DFT results

[r2SCAN] Rh2IrZn [No. 123]: g(EF) = 0.89 per eV per atom
[r2SCAN+rVV10] C4H4N6O7 [P-1]: N 2p orbital occupancy per atom = 2.3, N 2p-band center vs. VBM (occupied states) = -5.78 eV
[r2SCAN] BaSr2Al6 [No. 191]: second-order elastic constant C11 = 97.6 GPa, second-order elastic constant C12 = 29.8 GPa, second-order elastic constant C13 = 16.4 GPa, second-order elastic constant C33 = 63.4 GPa, second-order elastic constant C44 = 24.1 GPa
[r2SCAN] Ho2Pt [Pnma]: mean Bader charge on holmium atoms = 1.37 e, mean Bader charge on platinum atoms = -2.74 e
[r2SCAN+U] MnWO4 [No. 14]: magnetic moment per atom = 0.00 μB/atom
[r2SCAN] Ti5Co4Zn [P4/mmm]: Ti 3d orbital occupancy per atom = 3.0, centroid of the occupied Ti 3d PDOS (EF = 0) = -2.12 eV, Co 3d orbital occupancy per atom = 7.8, centroid of the occupied Co 3d PDOS (EF = 0) = -2.63 eV, Zn 3d orbital occupancy per atom = 9.9, centroid of the occupied Zn 3d PDOS (EF = 0) = -7.34 eV
[r2SCAN] MgRhP [No. 189]: Rh 4d PDOS at EF (states/eV/Rh atom) = 0.41, P 3p PDOS at EF (states/eV/P atom) = 0.22
[r2SCAN] BaAs2O6 [No. 162]: unsigned quadrupole coupling constant (QCC) of As = 5.85 MHz, maximum arsenic nuclear quadrupole resonance (NQR) frequency = 2.92 MHz, Vzz(O) = -10.8 ×10²¹ V/m², asymmetry parameter of the electric field gradient at O = 1, unsigned quadrupole coupling constant (QCC) of O = 6.66 MHz, maximum oxygen nuclear quadrupole resonance (NQR) frequency = 1.76 MHz
[r2SCAN] ScNiRuP2 [No. 119]: free-carrier plasma energy without interband screening = 3.74 eV, minimum unscreened plasma energy over polarizations = 2.83 eV, ħω of the lowest plasmon = 19.12 eV, solar absorptance of an opaque sample = 44 %, daylight transmittance of a 10 nm film = 26 %, spectral extent of optical hyperbolicity = 0.00 eV
[r2SCAN] Cs2Mg5Sn3 [No. 139]: Mg–Sn nearest-neighbor distance = 2.89 Å, Mg–Mg nearest-neighbor distance = 3.11 Å, Cs–Sn nearest-neighbor distance = 3.96 Å
[r2SCAN+rVV10] C20H20CdN2O8 [No. 2]: second-order elastic constant C11 = 25.7 GPa, second-order elastic constant C12 = 12.2 GPa, second-order elastic constant C13 = 16.1 GPa, second-order elastic constant C22 = 23.2 GPa, second-order elastic constant C23 = 22.0 GPa, second-order elastic constant C33 = 66.4 GPa
[r2SCAN] ScZr5 [No. 38]: plasma frequency = 2.96 eV, root-mean-square Fermi velocity = 3.33 ×10⁵ m/s, ρ·λ = 20.5 ×10⁻¹⁶ Ω m², lowest plasma frequency ωp = 2.64 eV, largest principal plasma frequency = 3.42 eV, ρλ product along the best axis = 16.9 ×10⁻¹⁶ Ω m²